{"compound": "Fe₂Co₃", "space_group": "#166", "system": "(0001) facet, 4.0-Å-thick slab", "method": "DFT (LDA)", "remark": "doubtful", "magnetocrystalline anisotropy energy per unit film area (positive for an easy axis) [mJ/m²]": 0.657}
{"compound": "Ta₂NiS₄", "space_group": "#164", "system": "two-dimensional crystal, 2 ML", "method": "rVV10", "remark": "doubtful", "magnetocrystalline anisotropy energy per unit film area (positive for an easy axis) [mJ/m²]": -0.696}
{"compound": "hcp Co", "system": "(0001) facet, 13.9-Å-thick slab", "method": "DFT-PBEsol", "remark": "doubtful", "magnetocrystalline anisotropy energy per unit film area (positive for an easy axis) [mJ/m²]": 0.459}